Calculated properties

compound  symmetry  functional  result  expt.
rhombohedral Ac2NiCoO6  R-3  r2SCAN+U shifted to the HSE06 gap  refractive index at 589 nm (across c) 2.83; refractive index at 589 nm (along c) 2.82  -
Bi7ScTi6O24  P1  r2SCAN shifted to the HSE06 gap + spin-orbit coupling  refractive index at 589 nm (at 12° from b) 2.45; refractive index at 589 nm (at 21° from c) 2.47; refractive index at 589 nm (at 5° from a) 2.51  -
orthorhombic Ba8Mn8O23  Amm2  r2SCAN+U shifted to the HSE06 gap  refractive index at 589 nm (along a) 2.46; refractive index at 589 nm (along b) 2.24; refractive index at 589 nm (along c) 2.30  -
NH4La(SO4)2  P21/m  r2SCAN shifted to the HSE06 gap  refractive index at 589 nm (at 14° from a) 1.61; refractive index at 589 nm (along b) 1.61; refractive index at 589 nm (at 22° from c) 1.62  NH4La(SO4)2 (phase not stated): refractive index = 1.655 (least principal value)
monoclinic ErPtF7  P21/c  r2SCAN shifted to the HSE06 gap  refractive index at 589 nm (along b) 1.64; refractive index at 589 nm (nearly perpendicular to the ab plane) 1.64; refractive index at 589 nm (at 10° from a) 1.65  -
RbCu2MoBr8  P-1  r2SCAN+U+rVV10 shifted to the HSE06 gap  refractive index at 589 nm (at 18° from b) 1.77; refractive index at 589 nm (at 18° from a) 1.95; refractive index at 589 nm (at 40° from c) 2.43  -
YCrW2O8  P2/c  r2SCAN+U shifted to the HSE06 gap  refractive index at 589 nm (at 41° from a) 1.89; refractive index at 589 nm (along b) 2.12; refractive index at 589 nm (at 14° from c) 2.66  -
orthorhombic Rb(H2)(SeH)  Pmc21  r2SCAN+rVV10 shifted to the HSE06 gap  refractive index at 589 nm (along a) 1.68; refractive index at 589 nm (along b) 1.79; refractive index at 589 nm (along c) 1.78  -
C3H3Cu3I3N3  Pnma  r2SCAN+rVV10 shifted to the HSE06 gap  refractive index at 589 nm (along a) 2.59; refractive index at 589 nm (along b) 2.50; refractive index at 589 nm (along c) 2.63  -
orthorhombic C6H6CuN5  Pmmn  r2SCAN+rVV10 shifted to the HSE06 gap  refractive index at 589 nm (along a) 1.83; refractive index at 589 nm (along b) 1.64; refractive index at 589 nm (along c) 1.78  -
tetragonal Pb4GeTe5  I4  r2SCAN shifted to the HSE06 gap + spin-orbit coupling  refractive index at 589 nm (across c) 4.89; refractive index at 589 nm (along c) 5.88  -
C28H32N2Si2  P-1  r2SCAN+rVV10 shifted to the HSE06 gap  refractive index at 589 nm (at 51° from b) 1.60; refractive index at 589 nm (at 37° from a) 1.79; refractive index at 589 nm (at 39° from b) 2.39  -
trigonal NaSrYBr6  P-31c  r2SCAN+rVV10 shifted to the HSE06 gap  refractive index at 589 nm (across c) 1.82; refractive index at 589 nm (along c) 1.80  -
RbRuH2Cl8  P-1  r2SCAN+rVV10 shifted to the HSE06 gap  refractive index at 589 nm (at 47° from b) 2.62; refractive index at 589 nm (at 38° from c) 2.77; refractive index at 589 nm (at 23° from a) 3.75  -
monoclinic RbSrCdCl5  C2/c  r2SCAN+rVV10 shifted to the HSE06 gap  refractive index at 589 nm (nearly perpendicular to the bc plane) 1.62; refractive index at 589 nm (along b) 1.64; refractive index at 589 nm (at 7° from c) 1.65  -
monoclinic NaNb3Te4O16  P21/m  r2SCAN shifted to the HSE06 gap  refractive index at 589 nm (at 20° from a) 2.19; refractive index at 589 nm (at 33° from c) 2.28; refractive index at 589 nm (along b) 2.39  -
orthorhombic CaRu2O6  Pnma  r2SCAN shifted to the HSE06 gap  refractive index at 589 nm (along a) 4.17; refractive index at 589 nm (along b) 4.39; refractive index at 589 nm (along c) 3.70  -
orthorhombic VP2O7  Fdd2  r2SCAN+U shifted to the HSE06 gap  refractive index at 589 nm (along a) 1.63; refractive index at 589 nm (along b) 1.63; refractive index at 589 nm (along c) 1.79  -
monoclinic Rb2Zn(CO3)2  C2/m  r2SCAN shifted to the HSE06 gap  refractive index at 589 nm (at 8° from c) 1.50; refractive index at 589 nm (nearly perpendicular to the bc plane) 1.62; refractive index at 589 nm (along b) 1.63  -
orthorhombic LiBi3O4Cl2  Amm2  r2SCAN shifted to the HSE06 gap  refractive index at 589 nm (along a) 2.28; refractive index at 589 nm (along b) 2.29; refractive index at 589 nm (along c) 2.16  -
monoclinic AgBiCuF6  C2/c  r2SCAN shifted to the HSE06 gap  refractive index at 589 nm (at 22° from c) 1.65; refractive index at 589 nm (along b) 1.72; refractive index at 589 nm (at 22° from a) 1.76  -
monoclinic ErCuW2O8  P2/c  r2SCAN shifted to the HSE06 gap  refractive index at 589 nm (along b) 2.50; refractive index at 589 nm (at 35° from a) 2.75; refractive index at 589 nm (at 11° from c) 3.05  -
orthorhombic SCl2  P212121  r2SCAN+rVV10 shifted to the HSE06 gap  refractive index at 589 nm (along a) 1.83; refractive index at 589 nm (along b) 2.24; refractive index at 589 nm (along c) 2.25  -
tetragonal Sr2Cu2CoO2S2  I4/mmm  r2SCAN shifted to the HSE06 gap  refractive index at 589 nm (across c) 2.52; refractive index at 589 nm (along c) 2.53  -
monoclinic CaNi2(PO4)2  C2/c  r2SCAN+U shifted to the HSE06 gap  refractive index at 589 nm (at 43° from a) 1.72; refractive index at 589 nm (at 8° from b) 1.73; refractive index at 589 nm (at 17° from c) 1.73  -
monoclinic RbNaCeS3  P21/m  r2SCAN+rVV10 shifted to the HSE06 gap  refractive index at 589 nm (at 38° from a) 2.32; refractive index at 589 nm (along b) 2.60; refractive index at 589 nm (at 40° from c) 2.65  -
monoclinic C12H20F2GeN2O2  C2/c  r2SCAN+rVV10 shifted to the HSE06 gap  refractive index at 589 nm (perpendicular to the bc plane) 1.59; refractive index at 589 nm (along b) 1.63; refractive index at 589 nm (along c) 1.72  -
trigonal LiSnSbCl6  P312  r2SCAN+rVV10 shifted to the HSE06 gap  refractive index at 589 nm (across c) 2.31; refractive index at 589 nm (along c) 2.33  -
orthorhombic Li3IO4  Pmn21  r2SCAN shifted to the HSE06 gap  refractive index at 589 nm (along a) 1.95; refractive index at 589 nm (along b) 1.96; refractive index at 589 nm (along c) 1.73  -
MnSO3  P21/c  r2SCAN+U shifted to the HSE06 gap  refractive index at 589 nm (along c) 1.74; refractive index at 589 nm (along b) 1.75; refractive index at 589 nm (perpendicular to the bc plane) 1.82  -
K2Tl2SnBr6  C2/m  r2SCAN+rVV10 shifted to the HSE06 gap  refractive index at 589 nm (at 32° from a) 2.04; refractive index at 589 nm (along b) 2.15; refractive index at 589 nm (at 52° from c) 2.17  -
C4H6DyFO6  C2/m  r2SCAN+rVV10 shifted to the HSE06 gap  refractive index at 589 nm (at 54° from c) 1.52; refractive index at 589 nm (at 24° from a) 1.68; refractive index at 589 nm (along b) 1.68  -